the reaction Ru(C6H6)(chd)* + O* → Ru(cyclo[CCHCHCHCHCH])(chd)* + OH* on Ru(0001) precovered with 7.5 O per nm², 1.59 nm² cell, chd: 1,3-cyclohexadiene | optB88-vdW//rev-vdW-DF2 (remark: the same calculation in rev-vdW-DF2 missed its lab check on clean surfaces' barriers; a lower path, on which other bonds change too, may exist) | activation barrier from the separately adsorbed reactants 1.41 eV
interstitial O near the interface of Al2O3 on 4H-SiC(0001), 0.4 Å into the amorphous Al2O3 from interface 2, the C face, (000-1), of 4H-SiC against Al2O3, bonded to 3 Si at charge +2, bonded to 2 Al + 1 C at charge -2 | HISS (remark: one site in one model; includes a wider rearrangement of the stack; the defect moves or rebonds away from this site; its depth differs with its charge; the same calculation in HSE06 missed its lab check) | transition level above valence band of 4H-SiC (+2/-2) 1.51 eV
gaseous SbHCl2, name: dichlorohydridoantimony | G0W0@ωB97X-D3(BJ)//ωB97X-D3(BJ) (remark: not checked against measurements) | binding energy of occupied level 8 (counted from the highest, with levels of like energy grouped) 24.9 eV | binding energy of occupied level 9 (counted from the highest, with levels of like energy grouped) 25.6 eV
transition state 1 of the Si(OH)<sub>2</sub>F-OSiH<sub>3</sub> + HF<sub>2</sub>⁻ reaction in water (Si–O scission, cluster model of SiO<sub>2</sub>), 6 further explicit waters, etchant at 1 mol/L, associative path; at this point: Si-F forms | ωB97M-V/SMD//B3LYP-D4 | Si-O Wiberg bond order (bond to the leaving group) 0.73 | intrinsic atomic orbital charge on the central Si 1.96 e | intrinsic atomic orbital charge on the leaving O -1.01 e | Si-F Wiberg bond order (forming bond) 0.17
anatase TiO2 (space group I41/amd), N on O's site, net spin 1 μB at charge +6 and 0 μB at charge +5, in a metastable form at charge +5 | DD-r2SCAN (remark: it has rearranged away from the named sites; one charge is never the lowest (negative U); an unsure charge correction; such barriers missed their lab check, and real ones can be far lower) | Marcus capture barrier (electron capture at charge +6) 0.02 eV
α-cristobalite SiO<sub>2</sub>(101) with a single-silanol density of 4.9 nm⁻², band of the Si-O stretch of OH bonded to Si (mixed with the motion of the slab's own bonds; 2 modes per cell) at the reacting site after the step O-H* + Si(nPr)Cl3 → O-Si(nPr)Cl2* + HCl, 1.6 nm² cell | rev-vdW-DF2 (remark: such values missed their lab check in r2SCAN+rVV10; the product may have lower forms) | harmonic wavenumber (intensity-weighted mean) 948 cm-1
halite-structure MgO with 2 Ti and 2 vacancies on the Mg sublattice per 16 formula units, lowest arrangement found, stress-free, space group C2/m, pseudocubic axes a ≤ b ≤ c, single domain at 0 K and fixed strain | DFT-LDA (remark: the same calculation in r2SCAN+rVV10 missed its lab check; r2SCAN+rVV10 misses the rise in permittivity seen in real (Be,Mg)O films) | mean static permittivity 15.0 | static permittivity along a 17.7 | static permittivity along b 15.5 | static permittivity along c 11.8
gaseous Co(EtCp)F, name: (ethylcyclopentadienyl)fluorocobalt | PBE0-D3(BJ)//ωB97X-D3(BJ) (remark: not checked against measurements; a ground state's spin is unsure) | adiabatic ionization energy 8.03 eV
w-AlN, pair made of a N interstitial and Ga incorporated on the Al sublattice, in its lowest form at each charge | HSE (remark: not checked against measurements) | transition level above the valence band top at a hydrostatic volume change of -1.5% (+2/+1) 0.646 eV | transition level above the valence band top at a hydrostatic volume change of +1.5% (+2/+1) 0.682 eV | transition level above the valence band top at -2% biaxial strain in the (001) plane (+2/+1) 0.899 eV | transition level above the valence band top at +2% biaxial strain in the (001) plane (+2/+1) 0.464 eV | transition level above the valence band top at -1% strain under uniaxial stress along [100] in the most favourable orientation (+2/+1) 0.675 eV | transition level above the valence band top at +1% strain under uniaxial stress along [100] in the most favourable orientation (+2/+1) 0.610 eV
β-Ga<sub>2</sub>O<sub>3</sub> (space group C2/m), Ir incorporated on the Ga sublattice, octahedral Ga site, neutral | GGA-PBEsol | distance from Ir to O (the 4 nearest O) 2.04 Å | stretching force constant between Ir and O (the 4 nearest O) 11.9 eV/Å² | distance from Ir to O (the 5th to 6th nearest O) 2.06 Å | stretching force constant between Ir and O (the 5th to 6th nearest O) 9.7 eV/Å²
Si0.5Ge0.5(100), with OH on each dimer's Si and H on its Ge, on alternate sides of the row, etch step (*GeH)(*Si)2Si(OH) + HF(g) + H2O(g) → (*GeH)(*Si)SiF(OH) + *SiH + H2O(g) (HF breaking the Si-Si back bond, with H2O as the proton's relay), at the Si that starts bonded to O at 1.66, Si at 2.35, Si at 2.36 and Ge at 2.47 Å, whose 2.35 Å bond breaks, 1.22 nm² cell | r2SCAN+rVV10 (remark: one random arrangement of the alloy; other bonds change too) | zero-point correction to the activation barrier (from the adsorbed state) -0.13 eV | zero-point correction to the transition-state energy (relative to the separated reactants) 0.06 eV | zero-point correction to the reaction energy (from the separated reactants to the separated products) 0.03 eV
hydroxylated monoclinic HfO2(-111), with 2.3 terminal OH and 2.3 bridging OH per nm², C atom (in C3NiO3; bonded to O and Ni, and to Hf of the surface) of the adsorbed product of the step Ni(CO)4 → Ni(CO)3* + CO, coverage 0.76 per nm² | HSE06 ΔSCF on r2SCAN+rVV10 geometries (remark: not checked against measurements; the product may have lower forms; less sure, as electrons probably drifted into a level that the hole pulls down) | core-level C 1s binding-energy shift (relative to C bonded to O and Ni in gaseous Ni(CO)4) -1.66 eV
non-crystalline In-Ga oxide of metal composition In:Ga = 3:1, Ga atom (bonded to 4 O; 3.57 Å from the defect) at an O vacancy (charge +2; the missing O was bonded to 3 In; nearest metals In at 2.5 Å, In at 2.6 Å, In at 2.9 Å, Ga at 3.1 Å and In at 3.2 Å) | LAK on r2SCAN geometries (remark: such values missed their lab check; a learned potential made the glass; includes a lasting rearrangement of the glass) | quadrupole coupling C_Q of ⁷¹Ga -21.3 MHz
gaseous CH2F2, name: difluoromethane | G0W0@ωB97X-D3(BJ)//ωB97X-D3(BJ) | binding energy of occupied level 7 (counted from the highest, with levels of like energy grouped) 19.4 eV
alpha-Ge, pair made of F in an interstitial position and S at a substitutional site, net spin 1 μB at charge 0 and 0 μB at charge -1 | HSE (remark: one charge is never the lowest (negative U); it has rearranged away from the named sites; one vibration describes it poorly; such barriers missed their lab check, and real ones can be far lower) | classical capture barrier from the configuration-coordinate curves (electron capture at charge 0) 0.07 eV
amorphous multicomponent oxide with In, Ga and Zn cations in a mole ratio of 10:1:1, O atom (neighbours In at 2.14 Å (which has 5 O), In at 2.15 Å (5 O), In at 2.17 Å (7 O), In at 2.18 Å (6 O)), defect-free, quenched sample 6, rearranged to a lower form, 1 eV broadening, energy scale calibrated to ZnO's measured peak | r2SCAN with half a core hole (remark: not checked against measurements; a learned potential made the glass) | peak cross-section of the O K-edge absorption (1st of 2 peaks) 1.38 Mb | peak cross-section of the O K-edge absorption (2nd of 2 peaks) 0.86 Mb
2H-MoTe<sub>2</sub>, Pd in an interstitial position, with the pure elements as reservoirs | HSE (remark: a lower state may be missing; a hybrid suits this metal reservoir poorly; not checked against measurements) | formation energy with Fermi level in mid gap 0.37 eV | most stable charge with Fermi level in mid gap 0.00 e | formation energy with Fermi level at valence band top (charge 0) 0.37 eV
Si(100)-(2×1), with one OH and one H on each dimer, and every OH on the same side of the row, intact adsorbed SiMe3(OEt), coverage 0.85 per nm² | r2SCAN on r2SCAN+rVV10 geometries (remark: the surface is metastable, as it has a lower form) | shift of the vacuum level by the adsorbate (relative to the adsorbate-free surface) -0.72 eV
Al<sub>2</sub>Au (space group Fm-3m), Bi impurity, rich limits set by the pure elements or spontaneous vacancies, ignoring other compounds | optB86b-vdW on r2SCAN geometries (remark: the same calculation in r2SCAN missed its lab check; this route is in doubt) | equilibrium activation energy of diffusion by Al vacancies, from its most stable site (Au-rich) 1.37 eV | equilibrium activation energy of diffusion by Al vacancies, from its most stable site (Al-rich) 2.48 eV
isolated Bi adatom on a 1T-PtSe<sub>2</sub> monolayer | HSE06//r2SCAN+rVV10 (remark: the same calculation in r2SCAN+rVV10 missed its lab check on barriers) | hopping diffusion barrier in the easiest direction 0.155 eV
Si-alloyed polar Pca2₁ Hf<sub>0.25</sub>Zr<sub>0.75</sub>O<sub>2</sub> with Si on 6.25% of cation sites, stress-free, one quasi-random Zr23Hf7Si2O64 cell | GGA-PBEsol (remark: a more distorted form of the stress-free polar phase is lower) | mean static permittivity (at fixed strain) 28.7 | static permittivity along the long axis a (at fixed strain) 21.1 | static permittivity along b (at fixed strain) 31.6 | static permittivity along the polar axis c (at fixed strain) 33.3
single layer of SnS-type SnS, at -2% strain along the zigzag axis with the other axis held, in a form that is relaxed from a start with the two planes slid opposite ways, and the metals close together between the chalcogens, on the polar form's lattice | r²SCAN (remark: not checked against measurements) | energy relative to the polar form 333.50 meV per 4-atom cell
pristine tungsten (110) substrate, C atom (bonded to H, 2 C and Pt, and to W of the surface) of intact adsorbed Pt(MeCp)Me3, coverage 0.88 per nm² | r2SCAN on r2SCAN+rVV10 geometries (remark: partly dissociated, with a bond stretched by over 18%; at best metastable, as a reacted form is lower) | Bader charge of C (ground state) -0.27 e | Bader charge of C (with the core hole, counting its charge) -1.06 e | adsorbate's gain of Bader electrons with the core hole (which overstates the charge transfer) 0.83
pristine gold (111) substrate, adsorbed product of the step MoO2Cl2 → MoO2Cl* + Cl*, coverage 0.86 per nm² | r2SCAN on r2SCAN+rVV10 geometries (remark: the real surface's full reconstruction is left out; the product may have lower forms) | work function with the adsorbate 5.73 eV
reaction Ir(MeCp)(cod)* → Ir(MeCp)* + cod* on Ir(211) precovered with 5.5 H per nm², 1.82 nm² cell, cod: 1,5-cyclooctadiene | optB88-vdW//rev-vdW-DF2 (remark: the same calculation in rev-vdW-DF2 missed its lab check on clean surfaces' barriers; the barrier may be far too high, as the path may not begin at the reactant's lowest pose; a lower path may have been missed; any barrier to entering the layer is left out) | energy of the transition state relative to the gas-phase reactant -2.05 eV
the gas-phase abstraction Rh(EtCp)(chd) + Br → Rh(cyclo[C(CHCH3)CHCHCHCH])(chd) + HBr, chd: 1,3-cyclohexadiene | r2SCAN-D4//ωB97X-D3(BJ) (remark: the same calculation in ωB97M-V missed its lab check on transition metals' reaction enthalpies) | reaction enthalpy at 298 K -19.3 kJ/mol
pristine tantalum (110) substrate, surface Ta atom (bonded to 10 Ta, and to Si of the adsorbate; level with the adsorbate-free surface's top heavy atom) beside reacted SiF4 (split into F3Si (on Ta) and F (on Ta)), coverage 0.81 per nm² | r2SCAN+rVV10 (remark: other products may be lower) | shortest bond length Ta-Ta 2.78 Å | longest bond length Ta-Ta 3.42 Å | bond length Ta-Si (to the adsorbate) 2.54 Å
hexagonal GaN, pair made of Cd incorporated on the Ga sublattice and Ca incorporated on the Ga sublattice, charge +1, spin 3/2, about C1 symmetry, nucleus: N with 3 Ga at 1.96 to 1.98 Å and 1 Ca at 2.26 Å, with the most spin | HSE (remark: a state with opposed spins is lower; the ground state is unsure) | net p spin on the atom (in its PAW sphere) 0.498 electrons
MoC (space group P-6m2), Mg incorporated on the Mo sublattice, rich limits set by the pure elements or spontaneous vacancies, ignoring other compounds | PBEsol on r2SCAN geometries (remark: not checked against measurements) | solution energy (Mo-rich, Mg from bulk Mg) 3.72 eV | solution energy (C-rich, Mg from bulk Mg) 3.27 eV
fluorinated α-Al<sub>2</sub>O<sub>3</sub>(0001), θ(F) = 15.3 nm⁻², ligand transfer F* + TiCl4 → Cl* + TiFCl3, which hands Cl to a top Al atom (originally bonded to 3 O and 3 F; already with 1 Cl in place of as many F), 1.37 nm² cell | r2SCAN+rVV10 (remark: a surface atom is also pulled from its site; the product has a lower form) | zero-point correction to the reaction energy (from the separated reactants to the separated products) -0.03 eV
Sb<sub>2</sub>Te<sub>3</sub>, knocked-on antimony atom, tetradymite structure, bonded to 6 Te, 140-atom cell at 0 K, at r2SCAN+rVV10's lattice, kicked about 3° off the line of one of its bonds, away from that neighbour, 3° from pointing at a bonded neighbour, 127° from the c axis, on a line that passes 0.2 Å from the Te atom 3.2 Å ahead, one trajectory after a recoil of 22.6 eV | r2SCAN molecular dynamics | kinetic energy of the struck atom (at 77.58 fs) 0.45 eV | kinetic energy of the struck atom (at 113.13 fs) 0.45 eV | kinetic energy of the struck atom (at 173.32 fs) 0.46 eV | kinetic energy of the struck atom (at 257.43 fs) 0.17 eV | kinetic energy of the struck atom (at 384.93 fs) 0.13 eV | kinetic energy of the struck atom (at 579.93 fs) 0.09 eV
non-crystalline In-Zn oxide of metal composition In:Zn = 1:5, Zn atom (bonded to 3 O at 1.86 to 1.94 Å), defect-free, quenched sample 6 | HSE06 on r2SCAN geometries (remark: such values missed their lab check; a learned potential made the glass) | quadrupole coupling C_Q of ⁶⁷Zn 51.6 MHz